Formula	Case	Method	Remark	s contribution to the local spin moment in the PAW sphere [electrons]	l = 1 projected spin population in the atom's PAW augmentation sphere [electrons]
reduced-density amorphous InGaZnO4 (ρ = 4.75 g cm⁻³)	O atom (neighbours Zn at 2.02 Å (which has 3 O), Zn at 2.08 Å (3 O), In at 2.16 Å (5 O), In at 2.16 Å (5 O); 2.65 Å from the defect) at an O vacancy holding two H (charge +1; as two H on metals; the missing O was bonded to 1 In and 3 Zn; nearest metals Zn at 1.8 Å, In at 2.0 Å, Zn at 2.1 Å, Zn at 3.0 Å and Zn at 3.1 Å)	DFT-r2SCAN	a learned potential made the glass; the structure isn't a minimum in HSE06; this form is never the stable one in HSE06	0.001	0.029